{"compound": "CsSe2", "space_group": "C2/c", "method": "r2SCAN+rVV10", "absorption of a small sphere in water (400 to 700 nm) [μm²/μm³]": 12, "absorption of a small sphere in water (700 to 1350 nm) [μm²/μm³]": 5.4}
{"compound": "Sr2Ag5Zn2", "space_group": "P4/mmm", "method": "r2SCAN", "absorption of a small sphere in water (400 to 700 nm) [μm²/μm³]": 25, "absorption of a small sphere in water (700 to 1350 nm) [μm²/μm³]": 3.6}
{"compound": "PtAgAu", "space_group": "C2/m", "method": "r2SCAN", "absorption of a small sphere in water (400 to 700 nm) [μm²/μm³]": 17, "absorption of a small sphere in water (700 to 1350 nm) [μm²/μm³]": 5.2}
{"compound": "La3IrIn2", "space_group": "Cmmm", "method": "r2SCAN", "absorption of a small sphere in water (400 to 700 nm) [μm²/μm³]": 19, "absorption of a small sphere in water (700 to 1350 nm) [μm²/μm³]": 5.2}
{"compound": "Pd6Au2BP", "space_group": "R-3", "method": "r2SCAN", "absorption of a small sphere in water (400 to 700 nm) [μm²/μm³]": 16, "absorption of a small sphere in water (700 to 1350 nm) [μm²/μm³]": 4.8}
{"compound": "MnFe2", "space_group": "Cmcm", "method": "r2SCAN", "absorption of a small sphere in water (400 to 700 nm) [μm²/μm³]": 17, "absorption of a small sphere in water (700 to 1350 nm) [μm²/μm³]": 6.9}
{"compound": "LaMgAg4In2", "space_group": "R-3m", "method": "r2SCAN", "absorption of a small sphere in water (400 to 700 nm) [μm²/μm³]": 21, "absorption of a small sphere in water (700 to 1350 nm) [μm²/μm³]": 4.6}
{"compound": "La3Pd5Si", "space_group": "Imma", "method": "r2SCAN", "absorption of a small sphere in water (400 to 700 nm) [μm²/μm³]": 17, "absorption of a small sphere in water (700 to 1350 nm) [μm²/μm³]": 5.9}